YTiNi (space group P4/nmm) by DFT-r2SCAN → Bader volume averaged over Y sites 18.3 Å3, Bader volume averaged over Ti sites 12.4 Å3, Bader volume averaged over Ni sites 27.4 Å3
HfHTeBr (space group R3m) by r2SCAN+rVV10 → magnitude of the H quadrupole coupling constant 0.038 MHz, frequency of the uppermost H NQR line 0.028 MHz, electric field gradient (EFG) Vzz at tellurium nuclei -3.42 ×10²¹ V/m², (Vxx − Vyy)/Vzz at the Te site 0.00, electric field gradient (EFG) Vzz at bromine nuclei 5.52 ×10²¹ V/m², (Vxx − Vyy)/Vzz at the Br site 0.00
intermetallic VNi2Pd (space group I4/mmm) by DFT-r2SCAN → cell volume per atom 12.1 Å^3/atom
copper indium bromide CuInBr4 (space group P-42c) by r2SCAN+rVV10 → barycentre of the filled part of the Br 4p band referenced to the valence band edge Ev -3.24 eV
C10H5Cl2NO2 (space group P-1) by r2SCAN+rVV10 shifted to the HSE06 gap → direct absorption edge (α = 1 μm⁻¹) 3.77 eV, theoretical absorption threshold measured from the band-gap energy 0.07 eV, direct absorption edge (α = 10 μm⁻¹) 3.83 eV, direct absorption coefficient at 589 nm 0.00 per μm, maximum theoretical PV efficiency for a 0.5-micrometer-thick absorber (direct absorption only) 0.4 %
intermetallic Pd2Cu3Ag2 (space group C2/m) by DFT-r2SCAN → interband imaginary permittivity ε″ at 0.5 eV 65, interband imaginary permittivity ε″ at 0.75 eV 30, interband imaginary permittivity ε″ at 1 eV 20, interband imaginary permittivity ε″ at 1.25 eV 16, interband imaginary permittivity ε″ at 1.5 eV 16, interband imaginary permittivity ε″ at 2 eV 13
LiCuP3O9 (space group P-1) by r2SCAN+U → P–O nearest-neighbor distance 1.47 Å, Cu–O nearest-neighbor distance 1.93 Å, Li–O nearest-neighbor distance 1.97 Å
Cu4ZrS4 (space group I-42m) by r2SCAN with spin–orbit coupling → hole-band spin splitting 20 meV, valence-band spin-splitting strength αv 0.20 eV Å, CB spin splitting 0.00 meV